AsH3/Si(100)-(2×1)-F (one F bonded to each dimer atom), undissociated, 0.85 molecules/nm²; r2SCAN+rVV10; deformation energy of the surface 0.05 eV; deformation energy of the adsorbate 0.01 eV; interaction energy of the deformed adsorbate and surface -0.34 eV; nonlocal dispersion term of the adsorption energy -0.18 eV; zero-point energy change on adsorption 0.06 eV; highest harmonic wavenumber of the adsorbate 2239 cm-1
BuSH adsorbed on amorphous SiO2 with 4.1 F per nm², undissociated, 0.69 molecules/nm²; r2SCAN+rVV10 (remark: one small patch, and a learned potential made the glass; the surface is metastable, as it has a lower form); deformation energy of the surface 0.03 eV; deformation energy of the adsorbate 0.05 eV; interaction energy of the deformed adsorbate and surface -0.74 eV; nonlocal dispersion term of the adsorption energy -0.47 eV